DFT results

hexagonal MnFrBr3 (P63/mmc)
functional: HSE06
remark: not the ground state
computed widest gap near the Fermi level: 3.937 eV
computed gap between filled and empty levels: 3.937 eV
largest spin moment on one atom: 4.660 μB